Simulation summary

## petedunnite (CaZnSi2O6) [C2/c, #15], gap: G0W0
the Bethe-Salpeter equation (on r2SCAN's bands, from G0W0's gap) results
calculated energy of the lowest optically active exciton (with Eg from G0W0): 7.30 eV

## KH3ClF3 [R3, #146], gap: G0W0
the Bethe-Salpeter equation (on r2SCAN's bands, from G0W0's gap) results
calculated energy of the lowest optically active exciton (with Eg from G0W0): 8.06 eV

## Sr3Zr2O7 [I4/mmm, #139]
the Bethe-Salpeter equation (on r2SCAN's bands, from G0W0's gap) results
calculated energy of the lowest optically active exciton (with Eg from G0W0): 5.47 eV

## K2NaCl3 [P-3m1, #164]
the Bethe-Salpeter equation (on r2SCAN's bands, from G0W0's gap) results
calculated energy of the lowest optically active exciton (with Eg from G0W0): 7.43 eV

## S3O8 [P1, #1]
the Bethe-Salpeter equation (on r2SCAN's bands, from G0W0's gap) results
calculated energy of the lowest optically active exciton (with Eg from G0W0): 3.73 eV

## Ruddlesden-Popper Ca3Ti2O7, gap: G0W0
the Bethe-Salpeter equation (on r2SCAN's bands, from G0W0's gap) results
calculated energy of the lowest optically active exciton (with Eg from G0W0): 4.11 eV

## gamma-Na2BeF4 [Pnma, #62], gap: G0W0
the Bethe-Salpeter equation (on r2SCAN's bands, from G0W0's gap) results
calculated energy of the lowest optically active exciton (with Eg from G0W0): 10.61 eV

## LiCN [Pmmn], gap: G0W0
the Bethe-Salpeter equation (on r2SCAN's bands, from G0W0's gap) results
calculated energy of the lowest optically active exciton (with Eg from G0W0): 6.22 eV

## Na3PO3Se [R3c, #161]
the Bethe-Salpeter equation (on r2SCAN's bands, from G0W0's gap) results
calculated energy of the lowest optically active exciton (with Eg from G0W0): 6.10 eV

## MgSO4·H2O [C2/c], gap: G0W0
the Bethe-Salpeter equation (on r2SCAN's bands, from G0W0's gap) results
calculated energy of the lowest optically active exciton (with Eg from G0W0): 9.14 eV

## Mg3CdTa2O9 [P3c1, #158], gap: G0W0
the Bethe-Salpeter equation (on r2SCAN's bands, from G0W0's gap) results
calculated energy of the lowest optically active exciton (with Eg from G0W0): 5.78 eV

## K2Ge3O7 [P-421m], gap: G0W0
the Bethe-Salpeter equation (on r2SCAN's bands, from G0W0's gap) results
calculated energy of the lowest optically active exciton (with Eg from G0W0): 5.03 eV

## AlN [P63/mmc, #194], gap: G0W0
the Bethe-Salpeter equation (on r2SCAN's bands, from G0W0's gap) results
calculated energy of the lowest optically active exciton (with Eg from G0W0): 7.43 eV

## NaBa4B3N6 [Im-3m, #229]
the Bethe-Salpeter equation (on r2SCAN's bands, from G0W0's gap) results
calculated energy of the lowest optically active exciton (with Eg from G0W0): 4.02 eV

## Ca(OH)F [P213, #198], gap: G0W0
the Bethe-Salpeter equation (on r2SCAN's bands, from G0W0's gap) results
calculated energy of the lowest optically active exciton (with Eg from G0W0): 8.00 eV

## Li3GaAl2O6 [C2/m, #12], gap: G0W0
the Bethe-Salpeter equation (on r2SCAN's bands, from G0W0's gap) results
calculated energy of the lowest optically active exciton (with Eg from G0W0): 8.20 eV

## Hf3TiO8 [P2, #3], gap: G0W0
the Bethe-Salpeter equation (on r2SCAN's bands, from G0W0's gap) results
calculated energy of the lowest optically active exciton (with Eg from G0W0): 4.78 eV

## Na2MgSiS4 [C2, #5]
the Bethe-Salpeter equation (on r2SCAN's bands, from G0W0's gap) results
calculated energy of the lowest optically active exciton (with Eg from G0W0): 4.72 eV

## SrPO3F [P21/c, #14], gap: G0W0
the Bethe-Salpeter equation (on r2SCAN's bands, from G0W0's gap) results
calculated energy of the lowest optically active exciton (with Eg from G0W0): 8.36 eV

## Na2Ti3O7 [P21/m, #11], gap: G0W0
the Bethe-Salpeter equation (on r2SCAN's bands, from G0W0's gap) results
calculated energy of the lowest optically active exciton (with Eg from G0W0): 4.44 eV

## Ba3SrTa2O9 [P63/m]
the Bethe-Salpeter equation (on r2SCAN's bands, from G0W0's gap) results
calculated energy of the lowest optically active exciton (with Eg from G0W0): 5.32 eV

## SrCaNH [F-43m], gap: G0W0
the Bethe-Salpeter equation (on r2SCAN's bands, from G0W0's gap) results
calculated energy of the lowest optically active exciton (with Eg from G0W0): 2.36 eV

## Al5AsO9 [P-3]
the Bethe-Salpeter equation (on r2SCAN's bands, from G0W0's gap) results
calculated energy of the lowest optically active exciton (with Eg from G0W0): 6.17 eV

## LiSi(HF2)F4 [C2/c, #15], gap: G0W0
the Bethe-Salpeter equation (on r2SCAN's bands, from G0W0's gap) results
calculated energy of the lowest optically active exciton (with Eg from G0W0): 11.93 eV

## K2Ga2As2O7 [R-3m, #166], gap: G0W0
the Bethe-Salpeter equation (on r2SCAN's bands, from G0W0's gap) results
calculated energy of the lowest optically active exciton (with Eg from G0W0): 5.53 eV

## Cs2(NO3)Cl [Cm], gap: G0W0
the Bethe-Salpeter equation (on r2SCAN's bands, from G0W0's gap) results
calculated energy of the lowest optically active exciton (with Eg from G0W0): 6.76 eV

## alpha-quartz-type GaAsO4, gap: G0W0
the Bethe-Salpeter equation (on r2SCAN's bands, from G0W0's gap) results
calculated energy of the lowest optically active exciton (with Eg from G0W0): 6.44 eV

## α-MgSO4, gap: G0W0
the Bethe-Salpeter equation (on r2SCAN's bands, from G0W0's gap) results
calculated energy of the lowest optically active exciton (with Eg from G0W0): 9.77 eV

## LuSbO3 [R3m, #160], gap: G0W0
the Bethe-Salpeter equation (on r2SCAN's bands, from G0W0's gap) results
calculated energy of the lowest optically active exciton (with Eg from G0W0): 4.97 eV

## Cs2S2O8 [C2/m, #12], gap: G0W0
the Bethe-Salpeter equation (on r2SCAN's bands, from G0W0's gap) results
calculated energy of the lowest optically active exciton (with Eg from G0W0): 6.69 eV

## NaLiBeF4 [Pnma, #62], gap: G0W0
the Bethe-Salpeter equation (on r2SCAN's bands, from G0W0's gap) results
calculated energy of the lowest optically active exciton (with Eg from G0W0): 11.26 eV

## oldhamite (CaS), gap: G0W0
the Bethe-Salpeter equation (on r2SCAN's bands, from G0W0's gap) results
calculated energy of the lowest optically active exciton (with Eg from G0W0): 5.03 eV